IrIn2 (space group I4/mcm) by DFT (PBEsol) -> softest optical mode frequency at q = 0 (negative if unstable) 64.76 1/cm
Ga1 In1 P1 Sb1 (space group Pmm2) by DFT (PBEsol) -> calculated bandgap energy 0.00 eV
ordered Sc<sub>0.6</sub>Ga<sub>0.4</sub>N (space group Immm), (010) slab, 4.4 Å thin film by HISS -> calculated bandgap energy 2.99 eV
Hf1 Se3 Te1 Zr1 (space group Pm), neutral Hf<sub>i</sub>, supercell size: 24 atoms, reference: pure elements by rVV10 (remark: doubtful) -> formation energy E<sub>f</sub> -0.67 eV
Mg5HfAu6 (space group C2/m), (100) surface, 7.0 Å film by DFT (r2SCAN) -> surface formation energy 0.91 J/m^2
Ba3SrRh2H10 (space group Pmm2) by DFT (r2SCAN) -> cell volume per atom 15.6 Å³/atom
Sn1 Ta1 Ti2 (space group P4<sub>2</sub>/mmc), neutral v<sub>Ti</sub>, supercell size: 32 atoms, reference: pure elements by hybrid DFT (HSE06) (remark: doubtful: it includes the strain energy of another functional's geometry) -> formation energy E<sub>f</sub> 1.63 eV
Ca1 Y3 (space group P6<sub>3</sub>/mmc), (0001) slab, 11.4 Å thin film by SevenNet-l3i5 (machine-learned potential) -> surface formation energy 0.41 J/m^2